Calculated properties

NaLiAg2S2 (P-4m2) by r²SCAN+rVV10 -> valence-band-edge weight projected onto sulfur p orbitals 67 %, Ag-d weight at the VB edge 30 %